Crystal; Symmetry; Case; experiment; Theory; Remark; Result
CsLiSO4; F-43m, cubic; -; -; DFT (PBEsol); -; "lowest optical phonon at the zone centre (negative if imaginary) 34.53 cm⁻¹; mean electronic relative permittivity 2.373; long-wavelength refractive index (mean over directions) 1.541; birefringence (extraordinary less ordinary index) 0.000"
monoclinic Ga2O3; -; uniaxial strain ∥ [100]: -2.4%, transverse dimensions constant; unstrained Ga2O3 (C2/m): band gap 4.9 eV (direct); PBE0; -; theoretical band gap 5.0 eV
Sr-Mg-Ag-Zn compound SrMgAgZn; R3m, rhombohedral; -; -; hybrid DFT (HSE06); -; "density of states within about 0.2 eV of the Fermi level 0.518 states/eV per atom; mean Fermi velocity 6.852 10⁵ m/s"
InPbI2Br; Cm; -; -; PET-MAD-S 1.6 (machine-learned potential); -; volume 42 Å³ per atom
Cs2CaH2F2; I4/mmm, tetragonal; pressure: 4 GPa; -; DFT (r2SCAN); without LO-TO splitting; top optical phonon 1098 cm⁻¹
Nb-Ta-Mo compound Nb3TaMo4; P4/mmm, tetragonal; -; -; DFT (PBEsol); without LO-TO splitting; top optical phonon 261 cm⁻¹
Cr-Mn compound Cr2Mn; Cmcm, orthorhombic; under biaxial strain of -1.6% in the (010) plane; -; MEAM (force field); -; "energy relative to the unstrained cell 5.573 meV/atom; mean in-plane stress, positive in tension -4.462 GPa"
Zn2HfO4 (zinc hafnium oxide); Fd-3m, cubic; -; -; PET-MAD-S 1.6 (machine-learned potential); -; "lowest optical phonon at the zone centre (negative if imaginary) 112.6 cm⁻¹; mean lattice thermal conductivity at 300 K 8.210 W/(m K); mean lattice thermal conductivity at 300 K with a single isotope of each element 8.271 W/(m K)"